InSe3 (P1), at 600 kelvin
functional: r²SCAN+rVV10
κ_lat: 0.57 W m⁻¹ K⁻¹
isotopically pure lattice thermal conductivity: 0.58 W m⁻¹ K⁻¹
lattice thermal conductivity κL for 100 nm grains: 0.52 W m⁻¹ K⁻¹
lattice heat diffusivity: 0.40 mm²/s
ρc_v: 1.42 MJ/(m³ K)
heat-capacity-weighted anharmonic linewidth (% of frequency): 5.5